Computed values

potassium iodide (KI) (No. 225), (001) surface plane, 7.0 Å thick film
functional: HSE06@PBE
E_vac − E_CBM: 1.47 eV
experiment: KI (Fm-3m): electron affinity = 1.1 eV

BiClNb (No. 156), atomically thin sheet, number of layers: 3
functional: rev-vdW-DF2
cleavage energy: 0.34 J m⁻²

gallium(II) selenide (GaSe) (No. 194), (10-10) surface plane, 6.5 Å thick film
functional: DFT (PBE)
average distance from each atom to its closest neighbor: 2.692 angstrom
extent of the slab's atomic coordinates along the surface normal: 5.221 angstrom
closest atom–atom distance: 2.681 angstrom

metallic rhodium (Rh), (311) surface slab, t ≈ 11 Å, outermost Rh atoms replaced with Co
functional: r2SCAN meta-GGA
spin polarisation near the Fermi level: -4.82 %
maximum site-projected spin moment: 2.256 μ_B

Li3Ag (Fm-3m), (110) surface, 11.3 Å film
functional: PET-OMat-S (machine-learned potential)
surface energy γ: 0.55 J m⁻²

WC-type tungsten mononitride
functional: DFT (PBE)
lattice parameter a: 2.869 angstrom
c-axis lattice parameter: 2.911 angstrom
density: 15.83 g cm⁻³
average distance from each atom to its closest neighbor: 2.205 angstrom
closest atom–atom distance: 2.205 angstrom
experiment: a = 2.899, c = 2.832 Å (MoC type, hexagonal), density = 15940 kg/m³ (hexagonal)

La5O9Y (No. 8), P_O (site 1 of 9), 1-in-18 replacement
functional: r2SCAN meta-GGA
net spin magnetization integrated over the cell: 1 μ_B
maximum site-projected spin moment: 0.470 μ_B

Sn2Ge2SeTe3 (Cm), (010) surface, 6.5 Å film
functional: RPBE
ionization energy: 4.57 eV

SrFe2O3 (Cmmm), (100) surface, 3.8 Å film
functional: revPBE
net magnetic moment μ: 1.33 μB/atom

zinc(II) selenide (ZnSe)
functional: rev-vdW-DF2
calculated E_gap: 1.25 eV
experiment: band gap = 2.7 eV (zincblende, 298 K)

iron sesquisulfide (Fe2S3) (No. 167)
functional: SevenNet-0 (machine-learned potential)
ΔEf: -0.43 eV per atom

L21 AlRu2Ti(110) surface, 4.3 Å thick film
functional: DFT (PBEsol)
average distance from each atom to its closest neighbor: 2.469 angstrom
extent of the slab's atomic coordinates along the surface normal: 2.252 angstrom
closest atom–atom distance: 2.435 angstrom

Ag2HgSiTe4(100) surface (No. 121), 12.6 Å thick film
functional: rev-vdW-DF2
calculated direct band gap: 0.968 eV

strontium fluoride (SrF2) (No. 62), (010) surface plane, 7.5 Å thick film
functional: DFT (PBEsol)
average distance from each atom to its closest neighbor: 2.385 angstrom
extent of the slab's atomic coordinates along the surface normal: 6.289 angstrom
closest atom–atom distance: 2.351 angstrom

FeB-type TiSi (Pnma), (001) surface, 7.4 Å film
functional: RPBE
work function φ: 3.66 eV

cuprous iodide (CuI) (No. 156), atomically thin sheet, number of layers: 4
functional: PBE+D3(BJ)
remark: doubtful
E_vac − E_CBM: 2.99 eV
experiment: CuI (F-43m): electron affinity = 3 eV

BGaSb2(11-20) surface (No. 160), 8.1 Å thick film
functional: DFT (PBE)
average distance from each atom to its closest neighbor: 2.374 angstrom
extent of the slab's atomic coordinates along the surface normal: 7.275 angstrom
closest atom–atom distance: 2.260 angstrom

ZrTiS4 (P21/m)
functional: DFT (PBE)
closest atom–atom distance: 2.422 angstrom

Nb4AlTe8 (F-43m), (001) surface, 5.6 Å film
functional: DFT (PBE)
average distance from each atom to its closest neighbor: 2.732 angstrom
extent of the slab's atomic coordinates along the surface normal: 3.769 angstrom
closest atom–atom distance: 2.684 angstrom

indium(III) phosphide (InP), (110) surface plane, 8.4 Å thick film
functional: HSE06@PBE
ionization energy: 5.62 eV
experiment: ionisation energy = 5.69 eV (zincblende, (110) face, 300 K, photoemission)

BFeNi(010) surface (No. 46), 7.5 Å thick film
functional: DFT (PBEsol)
net magnetic moment μ: 0.84 μB/atom

As3GaIn2 (No. 9)
functional: LAK
mh* (harmonic average over directions): 0.118 m₀

monoclinic AlBN2 (#8), Zn atom occupying a B lattice site (site 3 of 3), x_Zn = 11.1%
functional: DFT-LDA
remark: doubtful
net spin magnetization integrated over the cell: 0.997 μ_B

NiSiTa (No. 216), Si_Ni^{0}, 24-atom cell, chemical potentials of the pure elements
functional: MACE-MPA-0 (machine-learned potential)
E_f: 3.04 eV